Computed values

NaCu3O2 in P-3m1 was studied in r2SCAN (remark: doubtful: two programs disagree under PBEsol), where its formation energy equals -0.66 eV/atom.

Mo6IrCu in Pm-3 was studied in BLYP (remark: doubtful: it includes the strain energy of another functional's geometry), where its formation energy equals 0.08 eV/atom.

Within PET-OMAD-S (machine-learned potential), Ta2V2CN in Pm is found to have a formation energy of -0.79 eV/atom.

In2Bi2Se5 in P-3m1 was studied in LDA, where its formation energy equals -0.39 eV/atom.

Within PBEsol, Sc₃Rh₃Ge₂Si in #189 is found to have a formation energy of -1.11 eV/atom.

Within PET-MAD-S 1.6 (machine-learned potential), Pb2SrS3 in Immm is found to have a formation energy of -1.31 eV/atom.

Within PBEsol, LaNi₂AsN in #63 is found to have a formation energy of -0.83 eV/atom.

Within PBEsol, B₇N₂P₄As in #160 is found to have a formation energy of -0.21 eV/atom.